Simulation summary

With ωB97X-D3(BJ), we obtain for the transition state of the gas-phase protolysis Ti(N(CH3)2)4 + (CH3)2NNH2 → Ti(CH3N(CH3)NH)(N(CH3)2)3 + HN(CH3)2 (singlet path) a d(Ti–N) of the breaking bond of 2.19 angstrom, a Mayer bond order of the breaking Ti–N bond of 0.51, a d(H–N) of the breaking bond of 1.22 angstrom, a Mayer bond order of the breaking H–N bond of 0.54, a Ti-N distance (forming bond) of 2.23 angstrom and a Mayer bond order of the developing titanium–nitrogen bond of 0.64.
Calculations on the transition state of the gas-phase ligand exchange Ti(N(CH3)2)2Cl2 + SiH2Cl2 → Ti(N(CH3)2)Cl3 + SiH2ClN(CH3)2 (singlet path, step 1 of 2) with ωB97X-D3(BJ) yield a d(Ti–N) for the bond broken by the reaction of 1.91 angstrom, a Mayer bond order of the reaction's scissile Ti–N bond of 0.92, a d(Si–Cl) for the bond broken by the reaction of 2.07 angstrom, a Mayer bond order of the reaction's scissile Si–Cl bond of 1.05, a titanium–chlorine distance for the bond that the reaction forms of 2.97 angstrom and a Mayer bond order for the titanium–chlorine bond established in the course of the reaction of 0.21.